Computed values

- monoclinic ordered ZrSe0.5S0.5 (space group P21/m): DFT-r2SCAN computed energy gap 0.00 eV
- tetragonal HgBe6Te7 (space group I-4m2): DFT-r2SCAN volume 24.3 Å³/atom
- hexagonal Mo3Rh2Ni (space group P-6m2): DFT-PBEsol bulk modulus B0 275 GPa
- chalcopyrite AgAlS2: DFT-r2SCAN bulk modulus B0 71 GPa